DFT results

[r²SCAN] amorphous In-Ga-Zn oxide (In:Ga:Zn = 4:2:3), In atom (neighbours O at 2.03, 2.08, 2.09 and 2.54 Å; nearest metal Ga at 3.05 Å; 1.94 Å from the defect) with the most spin in its sphere at an O vacancy (charge +1; the missing O was bonded to 2 In and 2 Zn; nearest metals In at 1.9 Å, Zn at 2.2 Å, In at 2.3 Å, Zn at 2.6 Å and In at 3.4 Å) (remark: not checked against measurements; a learned potential made the glass; this method's Ga and In couplings were 30 to 70% too small in two measured radicals; the isotropic part lacks core polarization; this form is never the stable one in HSE06): A_iso(¹¹⁵In) = 2462 MHz, principal hyperfine parameter Aii of ¹¹⁵In (smallest in magnitude) = 2385 MHz, A_mid(¹¹⁵In) (hyperfine principal value of intermediate magnitude) = 2388 MHz, ¹¹⁵In A-tensor principal value (largest by absolute value) = 2614 MHz
[LAK on r2SCAN geometries] amorphous InGaZnO4 of low density (4.75 g/cm³), In atom (neighbours O at 2.11, 2.11, 2.12 and 2.13 Å; H at 1.89 Å; nearest metal Zn at 3.09 Å; 1.89 Å from the defect) at an O vacancy holding one H (charge 0; as H on metal; the missing O was bonded to 2 In and 1 Ga; nearest metals Ga at 1.7 Å, In at 1.9 Å, Ga at 3.3 Å, In at 3.4 Å and Zn at 3.7 Å) (remark: not checked against measurements; a learned potential made the glass; the isotropic part lacks core polarization; this form is never the stable one in HSE06): A_iso(¹¹⁵In) = 96.0 MHz, principal hyperfine parameter Aii of ¹¹⁵In (smallest in magnitude) = 92.0 MHz, A_mid(¹¹⁵In) (hyperfine principal value of intermediate magnitude) = 92.0 MHz, ¹¹⁵In A-tensor principal value (largest by absolute value) = 105 MHz
[LAK on r2SCAN geometries] a-InGaZnO (In:Ga:Zn = 2:3:1), In atom (neighbours O at 2.06, 2.09, 2.10, 2.32 and 2.41 Å; nearest metal Ga at 3.03 Å; 2.15 Å from the defect) at an O vacancy (charge +1; the missing O was bonded to 3 In; nearest metals In at 2.0 Å, In at 2.1 Å, In at 2.5 Å, Zn at 3.4 Å and Ga at 3.5 Å) (remark: not checked against measurements; a learned potential made the glass; the isotropic part lacks core polarization; this form is never the stable one in HSE06): A_iso(¹¹⁵In) = 853 MHz, principal hyperfine parameter Aii of ¹¹⁵In (smallest in magnitude) = 819 MHz, A_mid(¹¹⁵In) (hyperfine principal value of intermediate magnitude) = 823 MHz, ¹¹⁵In A-tensor principal value (largest by absolute value) = 917 MHz
[r²SCAN] a-InGaO (In:Ga = 1:2), In atom (neighbours O at 2.06, 2.09, 2.10, 2.14 and 2.22 Å; nearest metal Ga at 3.13 Å; 2.52 Å from the defect) at interstitial H (charge 0; as H on metal; nearest metals Ga at 2.1 Å, Ga at 2.5 Å, In at 2.5 Å, Ga at 2.6 Å and Ga at 3.1 Å) (remark: a learned potential made the glass; this method's Ga and In couplings were 30 to 70% too small in two measured radicals; the isotropic part lacks core polarization; this form is never the stable one in HSE06): A_iso(¹¹⁵In) = -100 MHz, principal hyperfine parameter Aii of ¹¹⁵In (smallest in magnitude) = -98.0 MHz, A_mid(¹¹⁵In) (hyperfine principal value of intermediate magnitude) = -100 MHz, ¹¹⁵In A-tensor principal value (largest by absolute value) = -101 MHz
[r²SCAN] a-InGaO (In:Ga = 1:1), In atom (neighbours O at 2.07, 2.10, 2.12 and 2.17 Å; nearest metal Ga at 2.99 Å; 2.06 Å from the defect) with the most spin in its sphere at an O vacancy (charge +1; the missing O was bonded to 3 In and 1 Ga; nearest metals In at 2.1 Å, In at 2.2 Å, In at 2.5 Å, Ga at 3.2 Å and Ga at 3.2 Å) (remark: not checked against measurements; a learned potential made the glass; this method's Ga and In couplings were 30 to 70% too small in two measured radicals; the isotropic part lacks core polarization; this form is never the stable one in HSE06): A_iso(¹¹⁵In) = 2102 MHz, principal hyperfine parameter Aii of ¹¹⁵In (smallest in magnitude) = 2038 MHz, A_mid(¹¹⁵In) (hyperfine principal value of intermediate magnitude) = 2043 MHz, ¹¹⁵In A-tensor principal value (largest by absolute value) = 2224 MHz
[LAK on r2SCAN geometries] a-InGaZnO (In:Ga:Zn = 1:3:6), In atom (neighbours O at 2.09, 2.13, 2.14, 2.23 and 2.26 Å; nearest metal Zn at 3.26 Å; 2.48 Å from the defect) at an O vacancy (charge +1; the missing O was bonded to 1 In, 2 Ga and 1 Zn; nearest metals Ga at 1.7 Å, Zn at 1.9 Å, In at 2.5 Å, Ga at 2.7 Å and Ga at 3.0 Å) (remark: not checked against measurements; a learned potential made the glass; it may ionize in a larger cell; the isotropic part lacks core polarization; this form is never the stable one in HSE06): A_iso(¹¹⁵In) = 365 MHz, principal hyperfine parameter Aii of ¹¹⁵In (smallest in magnitude) = 360 MHz, A_mid(¹¹⁵In) (hyperfine principal value of intermediate magnitude) = 363 MHz, ¹¹⁵In A-tensor principal value (largest by absolute value) = 374 MHz
[LAK on r2SCAN geometries] a-InZnO (In:Zn = 2:1), In atom (neighbours O at 2.10, 2.11, 2.14, 2.17, 2.21 and 2.34 Å; nearest metal Zn at 3.12 Å; 2.91 Å from the defect) at interstitial H (charge 0; as H on metal; nearest metals Zn at 1.8 Å, Zn at 1.9 Å, Zn at 2.4 Å, In at 2.6 Å and In at 2.9 Å) (remark: a learned potential made the glass; the structure isn't a minimum in HSE06; the isotropic part lacks core polarization; this form is never the stable one in HSE06): A_iso(¹¹⁵In) = -50.3 MHz, principal hyperfine parameter Aii of ¹¹⁵In (smallest in magnitude) = -48.8 MHz, A_mid(¹¹⁵In) (hyperfine principal value of intermediate magnitude) = -49.7 MHz, ¹¹⁵In A-tensor principal value (largest by absolute value) = -52.6 MHz
[HSE06 on r2SCAN geometries] a-InGaZnO (In:Ga:Zn = 1:2:1), In atom (neighbours O at 2.09, 2.09, 2.15, 2.18, 2.24 and 2.34 Å; nearest metal Ga at 2.96 Å; 5.2 Å from the defect) at an O vacancy (charge +1; the missing O was bonded to 1 In and 2 Ga; nearest metals Ga at 1.7 Å, In at 2.7 Å, Ga at 2.9 Å, Ga at 3.0 Å and Zn at 3.1 Å) (remark: not checked against measurements; a learned potential made the glass; this method's Ga and In couplings were 30 to 70% too small in two measured radicals; the isotropic part lacks core polarization; this form is never the stable one in HSE06): A_iso(¹¹⁵In) = 31.2 MHz, principal hyperfine parameter Aii of ¹¹⁵In (smallest in magnitude) = 30.0 MHz, A_mid(¹¹⁵In) (hyperfine principal value of intermediate magnitude) = 30.2 MHz, ¹¹⁵In A-tensor principal value (largest by absolute value) = 33.3 MHz
[r²SCAN] amorphous In-Zn oxide (In:Zn = 5:1), In atom (neighbours O at 2.08, 2.10, 2.17, 2.21 and 2.22 Å; nearest metal Zn at 2.92 Å; 1.98 Å from the defect) at an O vacancy (charge +1; the missing O was bonded to 3 In; nearest metals In at 2.0 Å, In at 2.0 Å, In at 2.3 Å, Zn at 3.4 Å and Zn at 3.5 Å) (remark: not checked against measurements; a learned potential made the glass; it may ionize in a larger cell; this method's Ga and In couplings were 30 to 70% too small in two measured radicals; the isotropic part lacks core polarization; this form is never the stable one in HSE06): A_iso(¹¹⁵In) = 253 MHz, principal hyperfine parameter Aii of ¹¹⁵In (smallest in magnitude) = 243 MHz, A_mid(¹¹⁵In) (hyperfine principal value of intermediate magnitude) = 243 MHz, ¹¹⁵In A-tensor principal value (largest by absolute value) = 273 MHz
[r²SCAN] amorphous In-Ga-Zn oxide (In:Ga:Zn = 2:1:2), In atom (neighbours O at 2.16, 2.16, 2.16 and 2.19 Å; H at 1.96 and 2.18 Å; nearest metal Zn at 3.04 Å; 1.96 Å from the defect) at an O vacancy holding two H (charge +1; as two H on metals; the missing O was bonded to 3 In and 1 Zn; nearest metals In at 2.0 Å, Zn at 2.1 Å, In at 2.3 Å, In at 2.5 Å and Zn at 3.6 Å) (remark: a learned potential made the glass; the structure isn't a minimum in HSE06; this method's Ga and In couplings were 30 to 70% too small in two measured radicals; the isotropic part lacks core polarization; this form is never the stable one in HSE06): A_iso(¹¹⁵In) = -223 MHz, principal hyperfine parameter Aii of ¹¹⁵In (smallest in magnitude) = -209 MHz, A_mid(¹¹⁵In) (hyperfine principal value of intermediate magnitude) = -228 MHz, ¹¹⁵In A-tensor principal value (largest by absolute value) = -231 MHz
[HSE06 on r2SCAN geometries] a-InGaZnO (In:Ga:Zn = 5:1:6), In atom (neighbours O at 2.05, 2.07, 2.14 and 2.53 Å; nearest metal Ga at 2.83 Å; 1.96 Å from the defect) with the most spin in its sphere at an O vacancy (charge +1; the missing O was bonded to 2 In and 1 Ga; nearest metals Ga at 1.6 Å, In at 2.0 Å, Zn at 3.2 Å, Zn at 3.3 Å and In at 3.3 Å) (remark: not checked against measurements; a learned potential made the glass; this method's Ga and In couplings were 30 to 70% too small in two measured radicals; the isotropic part lacks core polarization; this form is never the stable one in HSE06): A_iso(¹¹⁵In) = 1630 MHz, principal hyperfine parameter Aii of ¹¹⁵In (smallest in magnitude) = 1530 MHz, A_mid(¹¹⁵In) (hyperfine principal value of intermediate magnitude) = 1536 MHz, ¹¹⁵In A-tensor principal value (largest by absolute value) = 1822 MHz
[LAK on r2SCAN geometries] a-InGaO (In:Ga = 3:1), In atom (neighbours O at 2.03, 2.03, 2.10 and 2.13 Å; nearest metal Ga at 3.12 Å; 5.31 Å from the defect) at an O vacancy (charge +1; the missing O was bonded to 2 In and 1 Ga; nearest metals Ga at 2.0 Å, In at 2.3 Å, In at 2.4 Å, Ga at 2.9 Å and In at 3.5 Å) (remark: not checked against measurements; a learned potential made the glass; it may ionize in a larger cell; the isotropic part lacks core polarization; this form is never the stable one in HSE06): A_iso(¹¹⁵In) = 174 MHz, principal hyperfine parameter Aii of ¹¹⁵In (smallest in magnitude) = 172 MHz, A_mid(¹¹⁵In) (hyperfine principal value of intermediate magnitude) = 172 MHz, ¹¹⁵In A-tensor principal value (largest by absolute value) = 178 MHz
[r²SCAN] a-InGaZnO (In:Ga:Zn = 3:1:2), In atom (neighbours O at 2.07, 2.09, 2.09, 2.30 and 2.37 Å; nearest metal Zn at 2.87 Å; 4.83 Å from the defect) at an O vacancy (charge +1; the missing O was bonded to 3 In and 1 Zn; nearest metals Zn at 1.7 Å, In at 2.1 Å, In at 2.4 Å, In at 2.7 Å and In at 3.4 Å) (remark: not checked against measurements; a learned potential made the glass; it may ionize in a larger cell; this method's Ga and In couplings were 30 to 70% too small in two measured radicals; the isotropic part lacks core polarization; this form is never the stable one in HSE06): A_iso(¹¹⁵In) = 152 MHz, principal hyperfine parameter Aii of ¹¹⁵In (smallest in magnitude) = 151 MHz, A_mid(¹¹⁵In) (hyperfine principal value of intermediate magnitude) = 152 MHz, ¹¹⁵In A-tensor principal value (largest by absolute value) = 154 MHz
[HSE06 on r2SCAN geometries] a-InGaZnO (In:Ga:Zn = 3:2:1), In atom (neighbours O at 2.10, 2.11, 2.16, 2.17 and 2.21 Å; nearest metal Zn at 3.37 Å; 5.11 Å from the defect) at an O vacancy (charge +1; the missing O was bonded to 3 In; nearest metals In at 2.1 Å, In at 2.2 Å, In at 2.3 Å, Ga at 3.0 Å and Ga at 3.4 Å) (remark: not checked against measurements; a learned potential made the glass; it may ionize in a larger cell; this method's Ga and In couplings were 30 to 70% too small in two measured radicals; the isotropic part lacks core polarization; this form is never the stable one in HSE06): A_iso(¹¹⁵In) = 105 MHz, principal hyperfine parameter Aii of ¹¹⁵In (smallest in magnitude) = 103 MHz, A_mid(¹¹⁵In) (hyperfine principal value of intermediate magnitude) = 103 MHz, ¹¹⁵In A-tensor principal value (largest by absolute value) = 109 MHz
[LAK on r2SCAN geometries] a-InZnO (In:Zn = 1:1), In atom (neighbours O at 2.08, 2.14, 2.15, 2.17 and 2.24 Å; nearest metal In at 3.16 Å; 2.18 Å from the defect) at an O vacancy (charge +1; the missing O was bonded to 4 In; nearest metals In at 1.9 Å, In at 2.2 Å, In at 2.7 Å, In at 2.7 Å and Zn at 3.1 Å) (remark: not checked against measurements; a learned potential made the glass; it may ionize in a larger cell; the isotropic part lacks core polarization; this form is never the stable one in HSE06): A_iso(¹¹⁵In) = 370 MHz, principal hyperfine parameter Aii of ¹¹⁵In (smallest in magnitude) = 352 MHz, A_mid(¹¹⁵In) (hyperfine principal value of intermediate magnitude) = 354 MHz, ¹¹⁵In A-tensor principal value (largest by absolute value) = 403 MHz
[r²SCAN] a-InZnO (In:Zn = 1:5), In atom (neighbours O at 2.04, 2.08, 2.12 and 2.13 Å; nearest metal Zn at 3.07 Å; 2.02 Å from the defect) at an O vacancy (charge +1; the missing O was bonded to 3 In; nearest metals In at 2.0 Å, In at 2.0 Å, In at 2.2 Å, Zn at 3.2 Å and Zn at 3.2 Å) (remark: not checked against measurements; a learned potential made the glass; it may ionize in a larger cell; this method's Ga and In couplings were 30 to 70% too small in two measured radicals; the isotropic part lacks core polarization; this form is never the stable one in HSE06): A_iso(¹¹⁵In) = 192 MHz, principal hyperfine parameter Aii of ¹¹⁵In (smallest in magnitude) = 182 MHz, A_mid(¹¹⁵In) (hyperfine principal value of intermediate magnitude) = 184 MHz, ¹¹⁵In A-tensor principal value (largest by absolute value) = 211 MHz
[r²SCAN] a-InGaZnO (In:Ga:Zn = 2:1:3), In atom (neighbours O at 2.12, 2.13, 2.13, 2.16 and 2.18 Å; nearest metal Zn at 3.13 Å; 4.85 Å from the defect) at an O vacancy (charge +1; the missing O was bonded to 3 In and 1 Zn; nearest metals Zn at 1.9 Å, In at 2.1 Å, In at 2.6 Å, In at 2.6 Å and In at 3.2 Å) (remark: not checked against measurements; a learned potential made the glass; it may ionize in a larger cell; this method's Ga and In couplings were 30 to 70% too small in two measured radicals; the isotropic part lacks core polarization; this form is never the stable one in HSE06): A_iso(¹¹⁵In) = 79.8 MHz, principal hyperfine parameter Aii of ¹¹⁵In (smallest in magnitude) = 77.1 MHz, A_mid(¹¹⁵In) (hyperfine principal value of intermediate magnitude) = 77.5 MHz, ¹¹⁵In A-tensor principal value (largest by absolute value) = 84.7 MHz
[r²SCAN] a-InGaZnO (In:Ga:Zn = 4:1:1), In atom (neighbours O at 2.05, 2.09 and 2.14 Å; nearest metal Zn at 3.14 Å; 1.86 Å from the defect) with the most spin in its sphere at an O vacancy holding one H (charge 0; as H on metal; the missing O was bonded to 1 In and 2 Ga; nearest metals In at 1.9 Å, Zn at 2.0 Å, In at 2.4 Å, In at 2.5 Å and Ga at 3.4 Å) (remark: not checked against measurements; a learned potential made the glass; the structure isn't a minimum in HSE06; this method's Ga and In couplings were 30 to 70% too small in two measured radicals; the isotropic part lacks core polarization; this form is never the stable one in HSE06): A_iso(¹¹⁵In) = 3457 MHz, principal hyperfine parameter Aii of ¹¹⁵In (smallest in magnitude) = 3360 MHz, A_mid(¹¹⁵In) (hyperfine principal value of intermediate magnitude) = 3367 MHz, ¹¹⁵In A-tensor principal value (largest by absolute value) = 3644 MHz
[LAK on r2SCAN geometries] a-InGaO (In:Ga = 2:1), In atom (neighbours O at 2.02, 2.10, 2.11, 2.20 and 2.27 Å; nearest metal Ga at 3.17 Å; 5.28 Å from the defect) at an O vacancy (charge +1; the missing O was bonded to 1 In and 2 Ga; nearest metals Ga at 2.1 Å, Ga at 2.5 Å, In at 2.6 Å, In at 3.3 Å and Ga at 3.3 Å) (remark: not checked against measurements; a learned potential made the glass; it may ionize in a larger cell; the isotropic part lacks core polarization; this form is never the stable one in HSE06): A_iso(¹¹⁵In) = 204 MHz, principal hyperfine parameter Aii of ¹¹⁵In (smallest in magnitude) = 201 MHz, A_mid(¹¹⁵In) (hyperfine principal value of intermediate magnitude) = 201 MHz, ¹¹⁵In A-tensor principal value (largest by absolute value) = 210 MHz
[HSE06 on r2SCAN geometries] a-InGaZnO (In:Ga:Zn = 1:3:2), In atom (neighbours O at 2.07, 2.12, 2.14, 2.19 and 2.33 Å; nearest metal Ga at 3.00 Å; 2.27 Å from the defect) at an O vacancy (charge +1; the missing O was bonded to 2 In and 2 Zn; nearest metals In at 1.9 Å, In at 2.3 Å, Zn at 2.3 Å, Zn at 2.4 Å and Zn at 3.4 Å) (remark: not checked against measurements; a learned potential made the glass; this method's Ga and In couplings were 30 to 70% too small in two measured radicals; the isotropic part lacks core polarization; this form is never the stable one in HSE06): A_iso(¹¹⁵In) = 255 MHz, principal hyperfine parameter Aii of ¹¹⁵In (smallest in magnitude) = 253 MHz, A_mid(¹¹⁵In) (hyperfine principal value of intermediate magnitude) = 254 MHz, ¹¹⁵In A-tensor principal value (largest by absolute value) = 257 MHz
[LAK on r2SCAN geometries] amorphous In-Ga oxide (In:Ga = 1:5), In atom (neighbours O at 2.05, 2.06, 2.11, 2.19 and 2.27 Å; nearest metal Ga at 3.24 Å; 4.85 Å from the defect) at an O vacancy holding two H (charge +1; as H2; the missing O was bonded to 1 In and 2 Ga; nearest metals Ga at 1.9 Å, Ga at 2.2 Å, In at 2.4 Å, Ga at 3.3 Å and Ga at 3.6 Å) (remark: not checked against measurements; a learned potential made the glass; the isotropic part lacks core polarization; this form is never the stable one in HSE06): A_iso(¹¹⁵In) = 144 MHz, principal hyperfine parameter Aii of ¹¹⁵In (smallest in magnitude) = 141 MHz, A_mid(¹¹⁵In) (hyperfine principal value of intermediate magnitude) = 142 MHz, ¹¹⁵In A-tensor principal value (largest by absolute value) = 148 MHz
[r²SCAN] a-InGaZnO (In:Ga:Zn = 2:2:1), In atom (neighbours O at 2.07, 2.10, 2.13 and 2.13 Å; H at 2.27 Å; nearest metal In at 3.22 Å; 2.27 Å from the defect) at interstitial H (charge 0; as H on metal; nearest metals In at 2.3 Å, Ga at 2.3 Å, In at 2.4 Å, Ga at 2.4 Å and Ga at 2.9 Å) (remark: a learned potential made the glass; this method's Ga and In couplings were 30 to 70% too small in two measured radicals; the isotropic part lacks core polarization; this form is never the stable one in HSE06): A_iso(¹¹⁵In) = -184 MHz, principal hyperfine parameter Aii of ¹¹⁵In (smallest in magnitude) = -172 MHz, A_mid(¹¹⁵In) (hyperfine principal value of intermediate magnitude) = -188 MHz, ¹¹⁵In A-tensor principal value (largest by absolute value) = -192 MHz
[r²SCAN] a-InGaZnO (In:Ga:Zn = 3:1:1), In atom (neighbours O at 2.06, 2.09, 2.29 and 2.30 Å; H at 1.79 Å; nearest metal Zn at 3.14 Å; 1.79 Å from the defect) at an O vacancy holding one H (charge 0; as H on metal; the missing O was bonded to 4 In; nearest metals In at 2.1 Å, In at 2.1 Å, In at 2.6 Å, In at 2.6 Å and In at 2.9 Å) (remark: not checked against measurements; a learned potential made the glass; it may ionize in a larger cell; this method's Ga and In couplings were 30 to 70% too small in two measured radicals; the isotropic part lacks core polarization; this form is never the stable one in HSE06): A_iso(¹¹⁵In) = 454 MHz, principal hyperfine parameter Aii of ¹¹⁵In (smallest in magnitude) = 438 MHz, A_mid(¹¹⁵In) (hyperfine principal value of intermediate magnitude) = 439 MHz, ¹¹⁵In A-tensor principal value (largest by absolute value) = 486 MHz
[LAK on r2SCAN geometries] amorphous In-Ga-Zn oxide (In:Ga:Zn = 1:4:1), In atom (neighbours O at 2.08, 2.13, 2.15, 2.25 and 2.27 Å; nearest metal Ga at 2.85 Å; 2.31 Å from the defect) at an O vacancy (charge +1; the missing O was bonded to 1 In, 2 Ga and 1 Zn; nearest metals Ga at 1.8 Å, In at 2.3 Å, Zn at 2.7 Å, Ga at 2.8 Å and Zn at 3.2 Å) (remark: not checked against measurements; a learned potential made the glass; the isotropic part lacks core polarization; this form is never the stable one in HSE06): A_iso(¹¹⁵In) = 907 MHz, principal hyperfine parameter Aii of ¹¹⁵In (smallest in magnitude) = 869 MHz, A_mid(¹¹⁵In) (hyperfine principal value of intermediate magnitude) = 872 MHz, ¹¹⁵In A-tensor principal value (largest by absolute value) = 980 MHz